crystal & case & functional & remark & lower bound on log10 of the ratio of uptake rates, Cu(111) to HfO2, at 150 °C & lower bound on log10 of the ratio of uptake rates, Cu(111) to HfO2, at 250 °C & lower bound on log10 of the ratio of uptake rates, Cu(111) to HfO2, at 350 °C & upper limit of the log10 uptake-rate ratio Cu(111)/HfO2 at 150 °C & upper limit of the log10 uptake-rate ratio Cu(111)/HfO2 at 250 °C & upper limit of the log10 uptake-rate ratio Cu(111)/HfO2 at 350 °C \\
\hline
clean (111) surface of copper in comparison with amorphous HfO2 bearing 6.7 OH per square nanometer & initial uptake of methoxo(methyl)bis(methylcyclopentadienyl)hafnium with no inhibitor, precursor at 10 Pa & transition-state theory on optB88-vdW//r2SCAN+rVV10 (no better than guessing on published processes) & r2SCAN+rVV10 missed its lab check on sticking probabilities; first steps on ideal surfaces, not a film's selectivity; one patch of a glass that a learned potential made; the limits are for a further step that takes 1 s or no time; this approach missed its lab check on selectivity; uptake on Cu(111) may be too high; uptake on HfO2 may be too low & -10.3 & -9.7 & -6.5 & -1.0 & -0.9 & -0.9 \\